Simulation summary

r2SCAN+rVV10 gives the band of the bend of OH bonded to Si (mixed with the Si-O stretch of OH bonded to Hf and Si; motion of the slab's own bonds; one mode per cell) at the reacting site after the step O-Hf(OMe)3* + H2S → O-Hf(OMe)2(SH)* + MeOH (earlier: Hf(OMe)4 monomer binds at O-H and loses OMe as MeOH) on OH-terminated α-cristobalite SiO₂(101) with 4.9 single Si-OH groups per nm² (A_cell = 1.6 nm²) (remark: not checked against measurements; the product may have lower forms; less sure, as it couples to atoms that were held) a surface-normal component of the infrared intensity per cell of 100 km/mol.